Computed values

1. RuAgF6 (R-3): DFT-PBEsol calculated widest band gap in the vicinity of the Fermi level 0.545 eV, calculated gap between the highest occupied and lowest unoccupied levels 0.545 eV
2. Lu2ScAlO6 (R3), neutral lutetium-site vacancy (VLu) (site 1 of 2), supercell of 40 atoms: DD-RSH-CAM calculated widest band gap in the vicinity of the Fermi level 4.500 eV, calculated gap between the highest occupied and lowest unoccupied levels 1.739 eV, net μ_spin per cell 3 μB, maximum atom-resolved spin moment 0.752 μB
3. stannite-type Cu2ZnSiTe4, substitutional silver impurity at the zinc site (AgZn), site fraction 1/4: DFT-HSE06 calculated widest band gap in the vicinity of the Fermi level 0.997 eV, calculated gap between the highest occupied and lowest unoccupied levels 0.000 eV; vs measured: undoped Cu2ZnSiTe4 (tetragonal, I-42m): band gap = 1.47 eV
4. Mg3Se2Te (Cc): HISS calculated widest band gap in the vicinity of the Fermi level 3.615 eV, calculated gap between the highest occupied and lowest unoccupied levels 3.615 eV
5. Te4O9 (R-3), substitutional cadmium impurity at the tellurium site (CdTe) (6-fold site), site fraction 1/8: HSE06+D3(BJ) (remark: doubtful: a missing or small moment may come from starting with too little spin, or none) calculated widest band gap in the vicinity of the Fermi level 2.695 eV, calculated gap between the highest occupied and lowest unoccupied levels 0.000 eV
6. ordered W0.75Mo0.25Se0.75Te1.25 (Cm), substitutional tantalum impurity at the tungsten site (TaW) (site 2 of 3), site fraction 1/6: DFT-HSE06 calculated widest band gap in the vicinity of the Fermi level 0.759 eV, calculated gap between the highest occupied and lowest unoccupied levels 0.000 eV
7. LiTlSe2 (I-42d), substitutional gallium impurity at the thallium site (GaTl), site fraction 1/8: TPSS calculated widest band gap in the vicinity of the Fermi level 1.086 eV, calculated gap between the highest occupied and lowest unoccupied levels 1.086 eV
8. Ga5Al2As7 (I-4m2): vdW-DF2 calculated widest band gap in the vicinity of the Fermi level 0.613 eV, calculated gap between the highest occupied and lowest unoccupied levels 0.613 eV
9. K2PdF6 (P-3m1), neutral palladium self-interstitial (Pd_i), supercell of 27 atoms: DFT-HSE06 (remark: doubtful) calculated widest band gap in the vicinity of the Fermi level 1.760 eV
10. Li2O (Fm-3m), Be substituting for Li, 1 in 32: DFT-HSE06 (remark: doubtful) calculated widest band gap in the vicinity of the Fermi level 6.511 eV, net μ_spin per cell 0.000 μB, maximum atom-resolved spin moment 0.000 μB; vs measured: undoped Li2O (Fm-3m): band gap = 8.0 eV (single crystal)
11. SrCaPI (R3m): DFT-PBEsol calculated widest band gap in the vicinity of the Fermi level 1.459 eV, calculated gap between the highest occupied and lowest unoccupied levels 1.459 eV
12. ordered Si0.5Ge2.5N4 (Pm), neutral silicon antisite on the germanium site (SiGe) (site 2 of 5), supercell of 28 atoms: GW (G₀W₀@PBEsol) calculated widest band gap in the vicinity of the Fermi level 4.189 eV, calculated gap between the highest occupied and lowest unoccupied levels 4.189 eV